Computed values

[HLE16] KSrRhH6 (space group F-43m), biaxial ε∥ = +1%, (110) plane: calculated energy band gap = 3.74 eV